DFT results

| compound | space group | system | method | lowest zone-centre optic mode frequency (negative when imaginary) [cm-1] |
|---|---|---|---|---|
| Nb6Cu3Ag | Amm2 | -0.75% biaxial strain in the (010) plane | PBEsol | 57.40 |